Calculated properties

| Crystal | Space group | System | Functional | Remark | Result |
|---|---|---|---|---|---|
| Y6SbS4 | No. 63 | - | r²SCAN+rVV10 | - | density ρ 5.12 g/cm^3; signed distance to the hull of all other phases (positive above) 9 meV/atom; cohesive energy (E_coh) 5.69 eV atom⁻¹; DOS at the Fermi level 0.56 per eV per atom |
| BiGeTe3 | P-31m | - | hybrid DFT (HSE06) | - | computed band gap 0.98 eV |
| Sc2SbTe | No. 194 | (0001) slab, sites: 1 | RPA, on RPBE's structures | - | adsorption energy ΔE_ads of H at the random-phase approximation (RPA) level -1.00 eV; ΔE_ads of CO at the RPA level -3.45 eV; ΔE_H* − ΔE_CO* at the RPA level 2.45 eV |
| InTaSe2 | No. 187 | - | DFT (r2SCAN) | - | average volume per atom 23.1 A^3/atom |
| Ta2CrB2 | No. 127 | (211) slab, NSP calculation | r²SCAN+rVV10 | - | surface energy 4.10 J/m2 |
| Y2Si3O3N4 | No. 4 | - | DFT (r2SCAN) | - | density ρ 4.28 g/cm^3; signed distance to the hull of all other phases (positive above) 2 meV/atom; cohesive energy (E_coh) 6.51 eV atom⁻¹ |
| HfPtSi | Pnma | (112) surface | DFT (PBEsol) | - | WF 4.47 eV |
| Sm5Ga2Bi | No. 140 | - | DFT (r2SCAN) | - | average volume per atom 28.5 A^3/atom |
| NaBiTe2 | No. 166 | - | HSE06+D3 | - | computed band gap 1.68 eV |
| D019 WIr3 | No. 194 | (0001) slab | DFT (r2SCAN) | - | adsorption energy of H2O calculated with the r²SCAN functional -0.96 eV; adsorption energy of NH3 calculated with the r²SCAN functional -1.47 eV; adsorption energy of H2O relative to that of NH3 at the r²SCAN level 0.517 eV |
| Pd7In | No. 225 | - | DFT (r2SCAN) | - | bulk modulus 174 GPa |
| Ta2Mn3Ir | No. 194 | (10-10) slab, slab: large | RPBE | - | hydrogen adsorption energy calculated with the RPBE functional -0.78 eV; sulfur adsorption energy calculated with the RPBE functional -3.16 eV; hydrogen adsorption energy minus sulfur adsorption energy calculated with the RPBE functional 2.38 eV |
| PbGa2Te2Se2 | No. 66 | - | HSEsol | - | average volume per atom 28.4 A^3/atom |
| Na3CaTbMo4O16 | No. 2 | - | DFT (r2SCAN) | 4f moments left out | net magnetic moment μ 0.00 μB per atom |
| Ba3Pt4Sb4 | Immm | (013) surface | r²SCAN+rVV10 | - | WF 2.90 eV |
| Bi14MoO24 | P1 | Ru on Bi's site | the study of a defect in HSE06 (with r²SCAN's lattice and size correction) | - | donor ionisation energy E_C − E_D calculated with HSE06 2.09 eV; HSE06 acceptor ionisation energy of the defect, measured from the top of the valence band 2.92 eV |